crystal	symmetry	theory	magnetic moment per atom [μ_B/atom]
CaCoCu4O6	Pmm2	PBEsol+SOC	0.21